The band of the symmetric Ge-H stretch of GeH3 bonded to Ge (2 modes per cell) at the reacting site after the step Ge2H6(g) → GeH3* + GeH3* (at the two atoms of one dimer (bare Ge and bare Ge)) on (001) face of silicon (2×1 structure, rest of the surface covered with H) (2.4 nm² surface cell) was studied in PBEsol (remark: the product may have lower forms), where its intensity-weighted centroid of the harmonic frequencies equals 2060 cm^-1.

The band of the antisymmetric C-H stretch of CH3 bonded to C (5 modes per cell) at the reacting site after the step N-H* + Hf(NEtMe)4 → N-Hf(NEtMe)3* + HNEtMe on α-cristobalite SiO2(101) surface with 4.9 NH2/nm² (1.6 nm² surface cell) was studied in r2SCAN+rVV10 (remark: such values missed their lab check in r2SCAN+rVV10; one of several forms of this termination; the product may have lower forms), where its intensity-weighted centroid of the harmonic frequencies equals 3086 cm^-1, its Morse-estimated fundamental ν_01 equals 2957 cm^-1 and its harmonic band position after H → D exchange equals 2285 cm^-1.